First-principles data

formula, space group, system, method, lattice parameter along the a axis [Å], c lattice constant [Å], average distance from the dopant site to its 12 nearest neighbors [Å], relative change in volume per atom [%]
TiWNiCu, P4mm, "Zr substituting for Ti, 12.5% Zr", PBEsol, 2.658, 7.569, 2.714, 1.203